Computed values

Calculations on Cu3 Ni3 Sn2 (Fmmm, no. 69) (+1.5% biaxial strain in the (100) plane) with HISS+SOC (remark: doubtful: it relaxed to a cell whose proportions differ from the given one's by over 8%) yield a theoretical band gap of 0.00 eV.

Calculations on KO3At (R3c) with HSE yield a theoretical band gap of 2.71 eV.

Calculations on Be1 Cu2 Pb1 Te4 (I-4, no. 82) with GGA-PBEsol yield a theoretical band gap of 0.00 eV.

With HISS, we obtain for Au1 Rh3 Zn2 (P4/mmm, no. 123) a theoretical band gap of 0.00 eV.

Calculations on Mo3 Pb1 (Pm-3n, no. 223) with r2SCAN+SOC yield a theoretical band gap of 0.00 eV.

With HSE, we obtain for Ag2 As1 Na1 Se4 (I-4, no. 82) (on the lattice of Ag2CuAsSe4) a theoretical band gap of 1.38 eV.

Calculations on GeSi3O8 (P2/m) with DD-PBE0 yield a theoretical band gap of 7.13 eV.

Calculations on Ag1 Ge1 S2 Se1 (C2/m, no. 12) with HSE06+D3(BJ) yield a theoretical band gap of 0.00 eV.

With r²SCAN, we obtain for Mo1 Nb1 Ti4 (P3m1, no. 156) a theoretical band gap of 0.00 eV.

Calculations on Al4 Bi1 In1 Sb4 (Cm, no. 8) with GGA-PBEsol yield a theoretical band gap of 0.68 eV.

Calculations on SnCl3 (C2/m) with HSE06+D3 yield a theoretical band gap of 3.95 eV.

With r²SCAN, we obtain for ordered Mg₀.₇₅Zn₀.₂₅O (P3m1, no. 156) (+1% uniaxial strain along [0001]) a theoretical band gap of 2.66 eV.

Calculations on Li2 Rb2 Se1 Te1 (P4mm, no. 99) with HSE yield a theoretical band gap of 3.08 eV.

With PBEsol+DMFT, we obtain for Co1 Mg5 (P4/mmm, no. 123) a theoretical band gap of 0.00 eV.

Calculations on As3 Cs2 K2 Mg4 Sb1 (I4mm, no. 107) (+1.5% biaxial strain in the (001) plane) with DD-r2SCANH yield a theoretical band gap of 2.11 eV.

Calculations on Cs2 K1 Na1 Se2 (P4mm, no. 99) with r²SCAN yield a theoretical band gap of 1.90 eV.